DFT results

compound	symmetry	system	theory	electron affinity χ [eV]
Ag2ZrCl6 (0001)	R-3, #148	5.8 Å slab	HSE12s	4.24